Simulation summary

Compound; Space group; Functional; Result; experiment
KPRh; P4/nmm; r2SCAN+rVV10; "reflectance (450 nm) 37 %; reflectance (550 nm) 26 %; reflectance (633 nm) 21 %; reflectance (650 nm) 21 %"; -
CsK2P4Rb2; C2/m; r2SCAN+rVV10 shifted to the HSE06 gap; "computed onset above band gap 0.36 eV; onset of direct absorption at 10 per μm 0.93 eV; direct absorption at 589 nm 1.4 per μm; efficiency of an ideal solar cell 0.5 μm thick by direct absorption 13.8 %"; -
ZrCuSiAs-type LaZnAsO; P4/nmm; DFT-r2SCAN; "mean Bader basin volume (La) 19.9 Å³; mean Bader basin volume (Zn) 14.3 Å³; mean Bader basin volume (As) 28.6 Å³; mean Bader basin volume (O) 13.4 Å³"; -
Rb2Sc2PaS6; C2/m; r2SCAN+rVV10; "effective density of valence states at 300 K 6.7e+20 per cm³; distance to the next valence band of its spin 2.31 eV; distance to the valence top of the other spin 2.23 eV"; -
F3OV; P2_1/c; r2SCAN+rVV10; "energy above hull 0.0 meV/atom; cohesive energy 4.98 eV/atom; density 3.25 g/cm³"; F3OV (phase not stated): density = 2.46 g/cm³ (292 K)
GeSe2; Ibam; r2SCAN+rVV10; "hole mass (along a) 1.3 m_e; hole mass (along c) 1.6 m_e; hole mass (along b) 1.7 m_e"; -
AgCu3Pd12; P4/mmm; DFT-r2SCAN; "interband ε2 (0.5 eV) 67; interband ε2 (0.75 eV) 37; interband ε2 (1 eV) 34; interband ε2 (1.25 eV) 26; interband ε2 (1.5 eV) 23; interband ε2 (2 eV) 17"; -
InPo; R3m; r2SCAN+rVV10; "interband ε2 (0.5 eV) 1.6; interband ε2 (0.75 eV) 1.3; interband ε2 (1 eV) 1.5; interband ε2 (1.25 eV) 1.8; interband ε2 (1.5 eV) 2.1; interband ε2 (2 eV) 4.2"; -